{"formula": "V_O defect in the interface region of a-HfO2 on a-SiO2", "case": "0.6 Å into the amorphous HfO2 from interface 2, total charge 0, reaction: the O vacancy + H2 → 2 H on its cations", "xc": "r²SCAN", "remark": "one path at one site in one model; not checked against measurements", "EIS relative to neutral site + H2(g) [eV]": 0.91, "ETS − E(site⁰) − E(H2, gas) [eV]": 1.28, "energy of the reaction-path end point relative to the neutral site and H2 at infinite separation [eV]": -0.80}